{"compound": "reaction MoO2Cl2(g) + CH3OH(g) → Mo(s) + HCHO(g) + O2(g) + 2 HCl(g)", "method": "r2SCAN+rVV10//rev-vdW-DF2", "remark": "this method missed its lab check, putting depositions too far uphill", "ΔEel for the reaction [eV]": 6.62, "Gibbs free energy change at 200 °C for gaseous reactants and products each at 1 bar [eV]": 5.11, "Gibbs free energy change at 300 °C for gaseous reactants and products each at 1 bar [eV]": 4.85, "Gibbs free energy change at 400 °C for gaseous reactants and products each at 1 bar [eV]": 4.59}
{"compound": "reaction Ru(Me-amd)2(CO)2(g) + 2 BH3(g) → Ru(s) + 2 BH2N(C(CH3)(NCH3))(CH3)(g) + 2 CO(g) + H2(g)", "system": "Me-amd: N,N'-dimethylacetamidinate", "method": "optB88-vdW//rev-vdW-DF2", "remark": "this method missed its lab check, putting depositions too far uphill", "ΔEel for the reaction [eV]": -1.24, "Gibbs free energy change at 200 °C for gaseous reactants and products each at 1 bar [eV]": -2.59, "Gibbs free energy change at 300 °C for gaseous reactants and products each at 1 bar [eV]": -2.86, "Gibbs free energy change at 400 °C for gaseous reactants and products each at 1 bar [eV]": -3.12}